DFT results

ωB97M-V//r²SCAN+rVV10 predicts that the reaction Hf* + TMEDA(g) → Hf(TMEDA)* (TMEDA = tetramethylethylenediamine) at a top Hf atom (originally bonded to 6 F) on amorphous-state HfF$_4$ (cell area 1.39 nm²) (remark: not checked against measurements; one site of one small amorphous model) has a reaction energy of the ligand's uptake of -2.46 eV. RPBE//r²SCAN+rVV10 gives the reaction Hf(hfac)3* + Hhfac(g) → Hf(hfac)4* + H* (on O) at a top Hf atom (originally bonded to 5 O) on bare amorphous HfO2 (1.19 nm² cell) (remark: not checked against measurements; a state may be metastable; crowded by its periodic images; one patch of a glass that a learned potential made) a reaction energy of the ligand's uptake of 0.65 eV.